{"formula": "ZnAlB", "sg": "P-3m1", "xc": "r2SCAN", "interband contribution to ε2 at 0.5 eV": 104, "interband contribution to ε2 at 0.75 eV": 49, "interband contribution to ε2 at 1 eV": 54, "interband contribution to ε2 at 1.25 eV": 47, "interband contribution to ε2 at 1.5 eV": 37, "interband contribution to ε2 at 2 eV": 24}
{"formula": "In3NpF7", "sg": "Cm, monoclinic", "xc": "HSE06", "theoretical bandgap energy [eV]": 2.63}
{"formula": "YCoSn3", "sg": "Cmmm, orthorhombic", "xc": "r2SCAN", "density of states at the Fermi level with spin-orbit coupling [per eV per atom]": 0.55}
{"formula": "Sr2AgZn3Si4", "sg": "P-4m2", "xc": "r2SCAN", "reflectance at 450 nm [%]": 51, "reflectance at 550 nm [%]": 44, "reflectance at 633 nm [%]": 47, "reflectance at 650 nm [%]": 48}
{"formula": "Mg4Ag15Ga", "sg": "P4/mmm, tetragonal", "xc": "r2SCAN", "volume [Å³ per atom]": 17.4}
{"formula": "MnPd3", "sg": "I4/mmm, tetragonal", "xc": "r2SCAN", "main component Vzz of the EFG tensor at Mn [×10²¹ V/m²]": -0.08, "electric field gradient asymmetry η at the manganese nucleus": 0.00, "magnitude of CQ(Mn) [MHz]": 0.675, "highest Mn NQR frequency [MHz]": 0.203}
{"formula": "Pt3Sn4", "sg": "C2/m, monoclinic", "case": "119Sn Mössbauer effect", "xc": "r2SCAN", "mean IS (vs. CaSnO3 or SnO2) [mm/s]": 1.96}
{"formula": "LiCuIn2Te4", "sg": "I-4, tetragonal", "xc": "r²SCAN+rVV10", "mean Bader charge on lithium atoms [e]": 0.87, "mean Bader charge on copper atoms [e]": 0.23, "mean Bader charge on indium atoms [e]": 0.82, "mean Bader charge on tellurium atoms [e]": -0.69}
{"formula": "W2CoIr5", "sg": "Amm2", "xc": "r²SCAN+SOC", "magnetocrystalline anisotropy constant [MJ/m³]": 1.70, "magnetic anisotropy energy (MAE) [meV per magnetic atom]": 1.2}
{"formula": "SrPdGe2Si", "sg": "I4mm", "xc": "r2SCAN", "incompressibility [GPa]": 85}
{"formula": "(H3O)Cl·5H2O", "sg": "Pbcm, orthorhombic", "xc": "r²SCAN+rVV10 shifted to the HSE06 gap", "na(589 nm)": 1.48, "b-axis refractive index at 589 nm": 1.50, "RI at 589 nm (along c)": 1.52}
{"formula": "CaMg3Au", "sg": "P21/m, monoclinic", "xc": "r2SCAN", "E_f [eV atom⁻¹]": -0.37}
{"formula": "La3VO5(OH)3", "sg": "P21/m, monoclinic", "xc": "r²SCAN+U", "E_f [eV atom⁻¹]": -2.83}
{"formula": "Cd4Be3Si3O12Te", "sg": "P-43n", "xc": "r2SCAN", "dE_g/dP [meV/GPa]": 44.6, "theoretical volumetric deformation potential of the energy gap [eV]": -5.41, "theoretical direct-gap volume deformation potential aV [eV]": -5.51, "K [GPa]": 121}
{"formula": "Rh4Pd", "sg": "Immm, orthorhombic", "xc": "r2SCAN", "interband contribution to ε2 at 0.5 eV": 228, "interband contribution to ε2 at 0.75 eV": 98, "interband contribution to ε2 at 1 eV": 67, "interband contribution to ε2 at 1.25 eV": 50, "interband contribution to ε2 at 1.5 eV": 42, "interband contribution to ε2 at 2 eV": 26}
{"formula": "Y2Pd4InAl", "sg": "P-3m1, trigonal", "xc": "r2SCAN", "elastic constant C11 [GPa]": 168, "elastic constant C12 [GPa]": 99.4, "elastic constant C13 [GPa]": 81.7, "elastic constant C33 [GPa]": 146, "elastic constant C44 [GPa]": 36.2, "elastic constant C14 [GPa]": 5.3}